First-principles data

r2SCAN meta-GGA predicts that NOP [I2₁2₁2₁, orthorhombic] (remark: without LO-TO splitting) has a highest-frequency Γ mode without LO–TO splitting of 1293 cm-1.
r2SCAN meta-GGA gives CdPtNiPb [F-43m] (remark: without LO-TO splitting) a highest-frequency Γ mode without LO–TO splitting of 131 cm-1.
WC gives CsInSe₂ [I4̄m2, tetragonal] (remark: without LO-TO splitting) a highest-frequency Γ mode without LO–TO splitting of 221 cm-1.
optPBE-vdW predicts that O₈SnZn₆ [Fm3̄m, cubic] (remark: without LO-TO splitting) has a highest-frequency Γ mode without LO–TO splitting of 561 cm-1.
r2SCAN+D3(BJ) gives montroydite (HgO) [Pnma] (-2% biaxial strain in the (001) plane) (remark: without LO-TO splitting) a highest-frequency Γ mode without LO–TO splitting of 583 cm-1.
r2SCAN meta-GGA predicts that Ga2SeTe2 [Cc] (remark: without LO-TO splitting) has a highest-frequency Γ mode without LO–TO splitting of 271 cm-1.
DFT (PBEsol) predicts that NbFeSb [F-43m] (-1% biaxial strain in the (001) plane) (remark: without LO-TO splitting) has a highest-frequency Γ mode without LO–TO splitting of 279 cm-1.
HSE06 hybrid DFT predicts that D022 MoNi₃ (remark: without LO-TO splitting) has a highest-frequency Γ mode without LO–TO splitting of 273 cm-1.
HSE06 hybrid DFT predicts that AgO₃Se [P2₁/m, monoclinic] (in the unit cell of AgTeO₃) (remark: without LO-TO splitting) has a highest-frequency Γ mode without LO–TO splitting of 872 cm-1.
DFT (PBEsol) predicts that Al₆Ga₃Hf₂Zr [Fmmm, orthorhombic] (-0.8% (001) biaxial strain) (remark: without LO-TO splitting) has a highest-frequency Γ mode without LO–TO splitting of 353 cm-1.
r2SCAN meta-GGA predicts that BaLaCuO4 [I4mm] (remark: without LO-TO splitting) has a highest-frequency Γ mode without LO–TO splitting of 561 cm-1.
r2SCAN meta-GGA gives BaNiO₃ (barium nickel trioxide) [P6₃mc, hexagonal] (+2.4% strain along [11̄00], no Poisson relaxation) (remark: without LO-TO splitting) a highest-frequency Γ mode without LO–TO splitting of 641 cm-1.